At the WC level, GaIn2AsP2 (Cc, monoclinic) (remark: doubtful: it includes the strain energy of another functional's geometry) shows a mixing enthalpy with respect to Cc Ga3AsP2 and Cc In3AsP2 of 8.080 meV atom⁻¹.